Simulation summary

Zn4O3S in I-42m, at 300 K / r²SCAN / cubic forces at classical thermal displacements percent of harmonic 21 / four phonon percent of heat carrying phonons scattering 11 / tunnelling percent of conductivity 1
Rb2PdI2Br4 in I4/mmm / r2SCAN + SOC (remark: The undoped crystal's own electrons and holes change the coefficient by 10 μV/K or more up to 10¹⁸ per cm³ at 300 K, up to 10¹⁹ at 600 K and up to 10²⁰ at 900 K, and the second set's often at heavier doping and lower temperature too. Those values, of which some even have their sign reversed, hang on the gap, and on giving electrons and holes the same relaxation time. r2SCAN usually makes a gap too narrow. HSE06 gives these bands a gap of 0.85 eV) / undoped carriers of each sign (300 K) 5e+16 per cm³ / undoped carriers of each sign (600 K) 3e+18 per cm³ / undoped carriers of each sign (900 K) 1.7e+19 per cm³